First-principles data

AlZnRhIr (space group F-43m), nickel at the rhodium position (NiRh), 1 out of 8
functional: r2SCAN+rVV10
remark: doubtful
substitution energy: 0.6 eV

RuBa3NaO6 (space group R-3c), yttrium at the barium position (YBa), 1 out of 12
functional: DFT-r2SCAN
remark: not the ground state
substitution energy: -1.2 eV

Re2SSe3 (space group P-1), Br substituting for Se (site 2 of 3), 1 in 18
functional: MS-B86bl
remark: doubtful: it includes the strain energy of another functional's geometry
substitution energy: 1.4 eV

Hf4GeC2P (space group P-6m2), B substituting for C, 1 in 8
functional: PET-OMat-S (machine-learned potential)
substitution energy: 0.9 eV